1. MgZnO2 (Pmc21) with W on 12.5% of the Zn sites (2.6×10²¹ cm⁻³), ordered alloy, periodic array of neutral dopants, at the undoped r2SCAN lattice, site symmetry m, no spin-orbit coupling: HSE06 on r2SCAN geometries (remark: not checked against measurements; the host is distorted throughout the cell; another form is close in energy, and other methods may prefer it; the valence band edge is ill-defined) mean energy of the lowest minority-spin W d level in the conduction band (above the valence band edge) 6.25 eV, bottom of the lowest minority-spin W d level in the conduction band (above the valence band edge) 5.58 eV, top of the lowest minority-spin W d level in the conduction band (above the valence band edge) 6.89 eV, filling of the lowest minority-spin W d level in the conduction band 0.0 %, share on W of the lowest minority-spin W d level in the conduction band 60 %